Simulation summary

[RPBE-D3//r²SCAN+rVV10] SiH(NMe2)3 adsorbed on bare β-Ga2O3(010), coverage 0.73 per nm², intact (remark: not checked against measurements; the surface is metastable, as it has a lower form; at best metastable, as a reacted form is lower in r2SCAN+rVV10): adsorption energy (negative if bound) = -2.54 eV
[rev-vdW-DF2] Cu adatom on a freestanding 2H-MoTe₂ monolayer (remark: the same atoms are lower as another defect; such values missed their lab check): transition level above valence band (+1/0) = 0.61 eV, transition level below conduction band (+1/0) = 0.50 eV, transition level relative to the vacuum level (+1/0) = -4.47 eV
[r²SCAN-D4/SMD//B3LYP-D4] splitting of the germanium model compound GeH₂(GeH₃)-GeH₃ at the Ge-Ge bond by the NH₂O⁻ anion in water, 3 extra explicit H2O, [etchant] = 1 M, direct route, no adduct (remark: this method missed its lab check): Gibbs energy of the reactant complex relative to the separated reactants (25 °C) = 19.4 kJ/mol, Gibbs energy of the intermediate relative to the separated reactants (with the bond broken and a new group on the center, 25 °C) = 81.2 kJ/mol, Gibbs energy of the second transition state relative to the separated reactants (H transfer, 25 °C) = 111.1 kJ/mol, Gibbs energy of the product complex relative to the separated reactants (25 °C) = 41.3 kJ/mol
[r2SCAN] one H sitting in an O vacancy of amorphous In-Zn oxide having In:Zn = 1:3 (remark: a learned potential made the glass; not checked against measurements; only 10 of 21 sites gave a value; in r2SCAN it would probably ionise first at some sites): standard deviation over sites of the lowest single-hop barrier (charge +1, H moves among the metals) = 0.50 eV
[ωB97M-V//ωB97X-D3(BJ)] the gas-phase dissociation ZrCl4(SMe2)⁺ (in loosely held pieces) → ZrCl4 + Me2S⁺ (remark: not checked against measurements): dissociation energy at 0 K = 0.36 eV
[LAK on r²SCAN geometries] low-density a-InGaZnO₄ (ρ = 4.75 g/cm³), O atom (neighbours Ga at 1.80 Å (which has 4 O), Zn at 1.90 Å (4 O), Zn at 2.01 Å (4 O); 1.72 Å from the defect) at an O vacancy (charge +2; the missing O was bonded to 1 In, 1 Ga and 1 Zn; nearest metals Zn at 1.7 Å, In at 2.3 Å, Ga at 2.3 Å, Ga at 3.3 Å and Zn at 3.5 Å) (remark: such values missed their lab check; a learned potential made the glass): quadrupole coupling C_Q of ¹⁷O = 4.97 MHz, field-gradient asymmetry η = 0.73
[PBEsol ΔSCF on r²SCAN+rVV10 geometries] bare, unpassivated (001) surface of the C54 polymorph of TiSi₂, surface Ti atom (bonded to 8 Si, and to Cl and Zr of the adsorbate; level with the adsorbate-free surface's top heavy atom; one of 2 alike) beside intact adsorbed ZrCl4, at a coverage of 0.64/nm² (remark: its lab check passed, but had no case like this; the thin slab distorts; the surface is metastable, as it has a lower form; partly dissociated, with a bond stretched by over 18%; its calibration, in a metal, may not carry over): core-level Ti 2p3/2 binding energy (from the Fermi level, calibrated to one measured line) = 453.92 eV
[harmonic transition-state theory on RPBE//rev-vdW-DF2] the reaction SiH2OH* → SiH2* + OH* on Si-terminated tetragonal WSi2(112): log10 of the forward rate constant in s⁻¹ (200 °C) = 12.4, log10 of the forward rate constant in s⁻¹ (300 °C) = 12.5, log10 of the forward rate constant in s⁻¹ (400 °C) = 12.6, log10 of the backward rate constant in s⁻¹ (300 °C, per site at unit coverages) = 7.2